| Formula | Space group | System | Method | Remark | Nearest-neighbour Ca–O distance, charge state +1 [Å] | Ca dopant offset from the lattice site at q = +1 [Å] | Nearest-neighbour Ca–O distance, charge state 0 [Å] | Ca dopant offset from the lattice site at q = 0 [Å] |
|---|---|---|---|---|---|---|---|---|
| ferroelectric LiNbO3 | R3c | Ca on Li's site | DD-RSH-CAM | this charge state isn't settled | 2.21 | 0.26 | 2.20 | 0.28 |